Relaxed structures from a DFT study of C on In's site at the In core of the 30° Shockley partial in InP (F-43m)

They can include metastable forms and reference structures, such as a clean host or a free molecule. Learned potentials proposed many of the starting structures, and made any amorphous part.

The defect in the dipole's cell (CIn287P288, charge +3), relaxed in r2SCAN:
576
Lattice="22.3452 -20.4671 0.9988 21.172 20.4671 -0.9253 0 0 16.707" pbc="T T T"
P 13.006 9.797 -0.408
P 27.516 9.786 -0.253
In 29.919 10.628 -0.335
In 15.425 10.664 -0.295
P 15.442 13.244 -0.29
In 17.967 3.847 -0.152
P 17.893 6.401 -0.227
P 25.142 6.384 -0.188
In 20.31 7.238 -0.189
In 27.539 7.239 -0.248
P 20.281 9.795 -0.209
In 22.695 10.637 -0.202
P 22.695 13.194 -0.166
In 25.103 14.041 -0.198
In 17.877 14.064 -0.19
P 22.814 2.974 -0.101
In 25.207 3.835 -0.127
P 17.932 16.631 -0.105
P 25.123 16.595 -0.117
In 20.368 17.483 -0.072
In 15.864 0.446 0.038
In 22.965 0.423 0.041
P 13.525 -0.478 0.142
In 20.713 -2.976 0.174
In 28.043 -2.965 0.23
In 13.553 -3.033 0.293
P 32.988 -3.718 0.358
In 11.181 -6.566 0.483
In 32.947 -6.328 0.473
P 11.23 -4.052 0.494
P 8.746 -7.299 0.622
In 6.345 -3.012 0.739
In 35.43 -3.009 0.821
P 6.377 -0.448 0.872
In 4.042 0.468 0.991
P 42.861 -0.419 1.076
In 40.454 0.444 1.12
P 35.725 -0.458 1.233
P 4.401 3.002 1.244
In 6.857 3.831 1.304
P 6.919 6.39 1.419
In 35.983 3.958 1.491
P 35.982 6.481 1.547
P 9.969 -0.638 1.633
In 9.358 7.202 1.615
In 33.584 0.659 1.701
P 11.892 2.922 1.718
P 33.576 3.136 1.705
In 31.188 7.205 1.665
P 31.159 9.761 1.712
In 11.79 10.666 1.66
In 14.302 3.829 1.845
P 14.243 6.389 1.763
P 28.779 6.389 1.822
In 16.663 7.248 1.846
P 16.642 9.814 1.809
In 26.31 10.635 1.843
In 28.814 3.847 1.87
P 21.525 6.387 1.907
In 23.932 7.234 1.9
P 23.903 9.788 1.884
In 19.066 10.648 1.873
P 19.077 13.211 1.903
P 26.305 13.188 1.876
In 21.498 14.056 1.927
P 19.187 2.985 1.958
P 26.441 2.97 1.955
In 21.596 3.833 1.976
P 21.545 16.616 2.014
In 23.964 17.475 1.993
P 24.252 -0.427 2.109
P 31.401 -0.435 2.091
In 12.242 0.41 2.144
In 19.362 0.436 2.141
In 26.662 0.425 2.065
In 21.931 -16.611 2.24
P 16.961 -0.421 2.187
P 19.507 -17.474 2.282
P 22 -14.054 2.328
In 24.423 -13.205 2.337
In 22.012 -6.377 2.337
P 21.956 -3.821 2.262
In 17.109 -2.975 2.299
In 24.369 -2.981 2.269
In 17.225 -13.161 2.391
P 17.213 -10.617 2.421
P 24.448 -10.644 2.369
In 19.625 -9.773 2.372
In 26.871 -9.803 2.417
P 19.599 -7.221 2.355
P 26.868 -7.237 2.386
In 14.758 -6.403 2.443
P 14.716 -3.847 2.406
P 29.263 -3.826 2.36
In 31.688 -2.996 2.416
In 29.288 -6.398 2.462
In 9.963 -3.104 2.477
P 31.723 -10.684 2.558
In 12.383 -9.827 2.554
P 12.364 -7.28 2.602
P 34.157 -7.214 2.593
In 7.539 -6.445 2.718
In 36.593 -6.413 2.819
P 7.56 -3.893 2.777
In 7.81 0.426 2.803
P 36.648 -3.841 2.915
In 39.092 -3.004 3.005
P 2.923 -0.431 3.09
In 0.527 0.441 3.14
P 39.293 -0.442 3.234
In 36.957 0.497 3.333
P 8.13 2.925 3.377
P 37.104 3.035 3.565
In 10.59 3.721 3.745
P 10.581 6.308 3.726
In 34.791 7.29 3.661
In 32.328 3.954 3.811
P 32.377 6.47 3.794
In 12.997 7.212 3.833
P 13.001 9.791 3.769
In 29.948 10.62 3.815
P 17.883 6.392 3.949
In 27.562 7.242 3.918
P 27.535 9.791 3.915
In 15.425 10.641 3.899
P 15.446 13.212 3.924
P 15.529 2.975 3.97
P 30.001 3 3.981
In 17.952 3.831 4.028
In 25.225 3.829 4.042
P 25.163 6.381 3.979
In 20.302 7.236 3.987
P 20.28 9.796 3.964
In 22.695 10.644 3.973
P 22.706 13.205 4.006
In 17.875 14.048 4
In 25.119 14.059 3.975
P 22.83 2.975 4.066
P 17.926 16.612 4.1
P 25.178 16.62 4.055
In 20.355 17.468 4.119
P 27.794 -0.455 4.216
P 20.621 -0.424 4.209
In 15.67 0.429 4.238
In 23.021 0.426 4.191
In 30.138 0.468 4.159
P 23.111 -17.473 4.327
In 25.542 -16.615 4.335
In 20.735 -2.977 4.345
In 18.353 -16.59 4.389
P 25.621 -14.058 4.43
In 20.813 -13.189 4.425
P 23.217 -7.232 4.435
In 18.389 -6.381 4.446
P 18.333 -3.828 4.379
P 25.582 -3.839 4.381
In 27.999 -3.009 4.424
P 13.229 -0.434 4.368
P 18.397 -14.039 4.469
In 28.049 -13.218 4.499
P 28.085 -10.653 4.517
P 20.82 -10.633 4.46
In 16.012 -9.783 4.522
In 23.237 -9.791 4.455
P 15.985 -7.237 4.516
In 25.635 -6.4 4.463
In 13.481 -2.985 4.473
P 13.609 -10.646 4.618
In 30.512 -9.816 4.63
P 30.524 -7.236 4.571
P 32.971 -3.765 4.565
In 11.12 -6.364 4.664
In 32.944 -6.364 4.666
P 11.063 -3.774 4.685
P 8.748 -7.29 4.787
In 6.429 -3.004 4.905
In 35.414 -3.006 5.002
P 6.706 -0.441 4.995
In 4.255 0.425 5.131
P 42.833 -0.437 5.287
P 35.697 -0.439 5.393
In 40.454 0.446 5.365
P 4.433 2.978 5.407
In 6.877 3.809 5.461
P 6.927 6.373 5.583
In 35.982 3.945 5.685
P 35.983 6.473 5.743
In 9.36 7.195 5.785
In 11.791 10.657 5.841
In 33.538 0.676 5.891
P 11.841 2.887 5.925
P 33.562 3.158 5.904
P 14.229 6.364 5.943
In 31.157 7.274 5.909
P 31.148 9.813 5.911
In 14.274 3.797 6.033
P 28.766 6.404 6.012
In 16.653 7.228 6.027
P 16.641 9.795 5.997
In 26.313 10.628 6.01
P 19.196 2.985 6.126
P 26.421 2.968 6.145
In 21.605 3.829 6.144
In 28.789 3.862 6.071
P 21.53 6.384 6.076
In 23.939 7.229 6.066
P 23.906 9.783 6.053
In 19.066 10.636 6.052
P 19.084 13.199 6.085
P 26.302 13.178 6.05
In 21.503 14.05 6.102
P 21.558 16.611 6.189
In 23.974 17.48 6.155
P 16.989 -0.427 6.283
P 24.192 -0.439 6.315
P 31.368 -0.445 6.286
In 19.386 0.434 6.271
In 26.579 0.42 6.301
In 21.925 -16.608 6.426
P 21.936 -3.83 6.45
P 19.503 -17.471 6.473
P 21.998 -14.053 6.509
In 24.417 -13.2 6.518
P 24.443 -10.642 6.548
P 19.589 -7.225 6.541
In 22.001 -6.385 6.521
P 14.72 -3.849 6.533
P 29.243 -3.838 6.544
In 17.113 -2.979 6.455
In 24.345 -2.992 6.454
In 17.225 -13.164 6.573
P 17.21 -10.619 6.609
In 19.622 -9.777 6.554
In 26.866 -9.808 6.598
P 26.859 -7.244 6.565
In 14.767 -6.401 6.603
In 29.279 -6.41 6.641
In 31.667 -3.008 6.61
In 12.106 0.402 6.563
P 31.724 -10.693 6.736
In 12.383 -9.813 6.7
P 12.368 -7.271 6.696
P 34.156 -7.227 6.783
In 7.539 -6.47 6.897
In 9.929 -3.106 6.914
In 36.581 -6.394 7.009
P 7.531 -3.92 6.991
P 36.615 -3.816 7.118
In 39.066 -2.998 7.195
P 2.963 -0.424 7.192
In 7.67 0.44 7.226
In 0.564 0.438 7.283
P 39.214 -0.434 7.444
In 36.845 0.489 7.601
P 8.085 2.96 7.578
P 9.928 -0.631 7.737
P 37.087 3.027 7.764
In 34.774 7.311 7.846
In 10.558 3.74 7.941
P 10.573 6.321 7.907
P 13.006 9.788 7.946
P 32.376 6.446 7.991
In 12.995 7.211 8.01
In 29.922 10.625 8.016
P 15.56 2.98 8.143
In 32.339 3.911 8.051
P 17.895 6.397 8.125
In 27.541 7.244 8.104
P 20.284 9.791 8.141
P 27.517 9.789 8.096
In 22.699 10.633 8.147
In 15.425 10.652 8.078
P 15.447 13.228 8.106
In 25.107 14.037 8.15
P 22.812 2.971 8.25
P 29.99 3.009 8.166
In 17.971 3.843 8.199
In 25.205 3.828 8.228
P 25.146 6.38 8.161
In 20.314 7.234 8.16
P 22.699 13.19 8.183
In 17.882 14.051 8.175
P 25.126 16.591 8.233
P 17.939 16.616 8.27
In 20.372 17.476 8.292
P 20.564 -0.422 8.401
P 27.806 -0.446 8.401
In 15.869 0.446 8.389
In 22.969 0.421 8.393
In 30.164 0.483 8.361
P 23.13 -17.476 8.497
In 25.56 -16.618 8.497
In 20.715 -2.975 8.528
P 13.529 -0.477 8.493
In 18.338 -16.599 8.579
P 25.626 -14.061 8.599
P 18.395 -14.048 8.65
In 20.81 -13.194 8.607
P 20.82 -10.64 8.638
In 23.235 -9.795 8.636
P 23.215 -7.238 8.614
In 18.374 -6.376 8.629
In 25.63 -6.401 8.641
P 18.308 -3.822 8.561
P 25.571 -3.842 8.559
In 13.555 -3.032 8.646
In 27.98 -3.001 8.602
In 28.058 -13.231 8.668
P 28.086 -10.663 8.692
In 15.996 -9.776 8.703
P 15.965 -7.225 8.699
P 30.52 -7.244 8.748
P 32.962 -3.763 8.746
P 13.583 -10.613 8.8
In 30.512 -9.823 8.807
In 11.184 -6.565 8.837
In 32.936 -6.356 8.844
P 11.232 -4.051 8.847
P 8.749 -7.3 8.972
In 6.349 -3.017 9.086
In 35.391 -2.929 9.21
P 6.381 -0.452 9.223
In 4.047 0.465 9.343
P 42.874 -0.428 9.455
In 40.47 0.43 9.533
P 4.403 3 9.597
P 35.496 -0.373 9.652
In 6.858 3.829 9.658
P 6.919 6.388 9.776
In 35.945 3.929 9.88
P 35.978 6.461 9.911
P 9.971 -0.638 9.982
In 9.358 7.199 9.972
In 11.795 10.658 10.016
P 11.893 2.922 10.071
P 33.558 3.091 10.128
P 14.245 6.386 10.117
In 31.156 7.268 10.092
P 31.146 9.81 10.097
In 14.304 3.827 10.198
P 28.759 6.415 10.19
In 16.666 7.239 10.202
P 16.65 9.802 10.171
P 23.905 9.786 10.235
In 19.073 10.64 10.228
In 26.311 10.637 10.194
P 26.307 13.189 10.227
P 19.188 2.983 10.311
P 26.416 2.974 10.324
In 21.596 3.83 10.33
In 28.781 3.874 10.254
P 21.526 6.384 10.259
In 23.934 7.232 10.25
P 19.089 13.201 10.261
In 21.507 14.049 10.28
In 23.974 17.471 10.347
P 21.558 16.608 10.37
P 31.305 -0.456 10.471
P 16.963 -0.42 10.542
P 24.209 -0.434 10.492
In 12.244 0.41 10.495
In 19.365 0.434 10.496
In 26.602 0.427 10.483
P 19.525 -17.484 10.64
In 21.941 -16.615 10.596
P 21.942 -3.827 10.623
In 24.352 -2.987 10.637
P 22.001 -14.059 10.687
In 17.217 -13.171 10.746
In 24.422 -13.21 10.694
P 24.442 -10.65 10.726
In 19.621 -9.779 10.728
P 26.851 -7.25 10.742
P 19.593 -7.226 10.712
In 22.005 -6.383 10.697
P 29.214 -3.85 10.716
In 17.111 -2.973 10.655
P 17.209 -10.625 10.777
In 26.863 -9.813 10.771
In 14.76 -6.397 10.802
In 29.269 -6.414 10.812
P 14.717 -3.842 10.762
In 9.964 -3.102 10.829
In 31.62 -2.992 10.759
P 31.726 -10.687 10.918
In 12.381 -9.811 10.924
In 33.479 0.682 10.93
P 12.364 -7.267 10.963
P 34.164 -7.226 10.95
In 7.541 -6.444 11.069
P 7.562 -3.893 11.128
In 36.579 -6.363 11.186
In 7.814 0.425 11.154
P 36.616 -3.776 11.3
In 39.081 -3.003 11.365
P 2.941 -0.435 11.447
In 0.552 0.441 11.502
P 39.241 -0.446 11.624
In 36.862 0.434 11.712
P 8.132 2.926 11.731
P 37.144 2.981 11.892
In 34.78 7.276 12.018
In 10.592 3.722 12.099
P 10.584 6.309 12.082
P 13.006 9.79 12.125
In 32.36 3.941 12.202
P 32.37 6.461 12.186
In 13.001 7.211 12.188
In 15.427 10.648 12.248
In 29.933 10.648 12.194
P 15.529 2.975 12.325
P 30.002 3.019 12.323
P 17.886 6.387 12.304
P 25.152 6.388 12.34
In 20.305 7.232 12.341
In 27.546 7.257 12.284
P 20.285 9.791 12.319
P 27.526 9.804 12.277
In 22.699 10.641 12.326
P 15.453 13.222 12.263
In 25.124 14.057 12.329
P 22.819 2.976 12.429
In 17.953 3.827 12.383
In 25.21 3.836 12.408
P 22.713 13.201 12.361
In 17.884 14.048 12.351
P 17.937 16.61 12.447
P 25.184 16.618 12.41
In 30.167 0.478 12.54
In 20.363 17.466 12.467
P 20.607 -0.428 12.575
P 27.81 -0.428 12.612
In 15.669 0.43 12.592
In 23.001 0.428 12.57
P 23.124 -17.471 12.684
In 18.367 -16.596 12.739
In 25.551 -16.611 12.691
P 18.329 -3.834 12.737
P 25.591 -3.829 12.744
In 20.73 -2.981 12.707
P 13.228 -0.432 12.722
P 25.626 -14.053 12.786
P 18.396 -14.048 12.821
In 20.81 -13.189 12.782
P 20.82 -10.634 12.815
In 23.238 -9.786 12.812
P 23.222 -7.228 12.793
In 18.386 -6.387 12.804
In 25.641 -6.389 12.823
In 13.48 -2.982 12.829
In 28.005 -2.978 12.79
In 28.053 -13.211 12.855
P 28.088 -10.645 12.871
In 16.009 -9.792 12.879
P 15.983 -7.245 12.872
P 30.526 -7.225 12.918
P 32.958 -3.776 12.86
P 13.608 -10.658 12.977
In 30.514 -9.807 12.986
In 11.118 -6.355 13.024
In 32.945 -6.366 13.01
P 11.061 -3.766 13.041
P 8.741 -7.268 13.152
In 6.433 -3.003 13.258
In 35.309 -2.824 13.325
P 6.716 -0.441 13.349
In 4.269 0.427 13.487
P 42.842 -0.438 13.635
C 33.551 0.735 13.577
In 40.466 0.451 13.704
P 35.222 -0.156 13.766
P 4.439 2.982 13.763
In 6.882 3.814 13.816
P 6.932 6.379 13.937
In 35.918 3.785 13.971
P 33.587 2.593 14.053
P 35.936 6.346 14.074
In 9.365 7.204 14.139
In 11.798 10.669 14.193
P 31.97 -0.123 14.339
P 11.842 2.888 14.279
P 14.231 6.365 14.299
In 31.151 7.279 14.272
P 16.645 9.795 14.343
P 31.143 9.816 14.274
In 14.274 3.798 14.388
In 28.792 3.867 14.399
P 21.525 6.386 14.435
P 28.759 6.411 14.368
In 16.654 7.229 14.379
In 23.932 7.234 14.426
P 23.901 9.787 14.413
In 19.069 10.637 14.404
In 26.307 10.633 14.373
P 19.089 13.199 14.437
P 26.299 13.183 14.411
P 19.192 2.984 14.486
P 26.422 2.977 14.503
In 21.598 3.832 14.505
In 21.507 14.051 14.455
P 21.562 16.611 14.54
In 23.977 17.481 14.508
P 16.98 -0.43 14.64
In 19.375 0.435 14.632
P 24.202 -0.434 14.684
In 26.591 0.43 14.676
P 19.521 -17.465 14.824
In 21.939 -16.597 14.779
P 21.943 -3.832 14.808
In 17.109 -2.981 14.811
In 24.353 -2.988 14.815
P 22.01 -14.041 14.863
In 17.178 -13.224 14.918
In 24.429 -13.179 14.871
P 24.466 -10.617 14.901
In 19.604 -9.799 14.908
P 19.586 -7.241 14.896
P 26.913 -7.187 14.916
In 21.999 -6.39 14.877
P 14.717 -3.853 14.888
P 29.37 -3.704 14.881
In 31.818 -2.781 14.88
In 12.105 0.403 14.918
P 17.191 -10.666 14.959
In 26.891 -9.764 14.95
In 14.764 -6.405 14.957
In 29.342 -6.312 14.985
P 31.731 -10.682 15.088
In 12.38 -9.817 15.053
P 12.366 -7.275 15.05
P 34.164 -7.211 15.126
In 7.532 -6.457 15.261
In 36.58 -6.34 15.315
In 9.927 -3.102 15.271
P 7.529 -3.91 15.35
P 36.607 -3.741 15.376
In 39.072 -2.967 15.52
P 2.97 -0.422 15.542
In 0.574 0.443 15.627
In 7.672 0.442 15.583
P 39.156 -0.401 15.732
In 36.76 0.52 15.804
P 8.087 2.962 15.933
P 9.927 -0.628 16.096
P 37.086 3.036 16.09
In 32.434 3.729 16.191
In 34.772 7.273 16.163
In 10.559 3.743 16.295
P 10.575 6.325 16.259
P 32.412 6.309 16.265
In 12.997 7.218 16.363
In 30.39 0.496 16.525
P 15.557 2.98 16.498
P 30.031 3.008 16.477
P 27.97 -0.411 16.697
P 20.561 -0.423 16.756
P 23.133 -17.47 16.852
In 18.337 -16.59 16.916
In 25.562 -16.61 16.851
P 18.307 -3.827 16.913
P 25.624 -3.814 16.906
P 25.632 -14.051 16.951
P 18.392 -14.042 16.997
In 20.809 -13.186 16.954
In 28.063 -13.218 17.019
P 20.827 -10.632 16.989
P 28.095 -10.647 17.043
In 15.991 -9.793 17.048
In 23.244 -9.781 16.986
P 15.962 -7.239 17.049
P 23.238 -7.222 16.964
In 18.37 -6.383 16.979
In 25.657 -6.377 16.989
P 13.581 -10.646 17.14
P 30.535 -7.213 17.095
In 30.519 -9.8 17.154
